Simulation summary

Task: estimate the r²SCAN+rVV10 result for a Pca2_1 HfO2 (101) slab in vacuum (8 cation layers) (polar axis c, with 1 × (O added as a peroxide) on each face per 36 Å² cell) (remark: not checked against measurements; it may have no barrier to the lower form; only metastable).
Answer: average bond length of 3-fold coordinated O at the negative polar surface 2.10 Å, mean atoms-in-molecules (AIM) charge per O atom bonded to 3 cations at the negative (P−) polar face -1.30 e, mean bond length of peroxide O bound to 1 cation (at the polarization's negative face) 1.99 Å and mean Bader charge of peroxide O bound to 1 cation (at the polarization's negative face) -0.62 e

Task: estimate the r²SCAN+rVV10 result for a free-standing (111) slab of monoclinic (P21/c) Hf0.5Zr0.5O2 with 5 cation layers (Hf and Zr in alternate planes, with 4 × (O replaced by 2 F) on each face per 49 Å² cell) (remark: not checked against measurements).
Answer: average M–O_3c bond length at the higher-vacuum-level surface 2.06 Å, average Bader charge of 3-fold cation-coordinated oxygen at the higher-vacuum-level surface -1.27 e, average M–O_4c bond length at the higher-vacuum-level surface 2.22 Å and average Bader charge of 4-fold cation-coordinated oxygen at the higher-vacuum-level surface -1.35 e

Q: What does r²SCAN+rVV10 give for a Pca2_1 ZrO2 (111) slab in vacuum (5 cation layers) (polar axis c, with 6 H2O taken up on each face per 46 Å² cell) (remark: not checked against measurements)?
A: The average bond length of 3-fold coordinated O at the negative polar surface is 2.12 Å, the mean atoms-in-molecules (AIM) charge per O atom bonded to 3 cations at the negative (P−) polar face is -1.32 e, the average bond length of 4-fold coordinated O at the negative polar surface is 2.19 Å, the mean atoms-in-molecules (AIM) charge per O atom bonded to 4 cations at the negative (P−) polar face is -1.35 e, the avg. OH–cation bond length (OH bound to 1 cation, negative polar face) is 2.09 Å and the mean Bader charge on OH bonded to 1 cation at the negative polar face is -0.67 e.